First-principles data

| crystal | space group | theory | remark | ΔH_mix relative to BaBr2 (P-62m) and BaCl2 (P-62m) [meV atom⁻¹] |
|---|---|---|---|---|
| orthorhombic Ba3Br5Cl | Amm2 | HSE06 | doubtful: it includes the strain energy of another functional's geometry | 20.26 |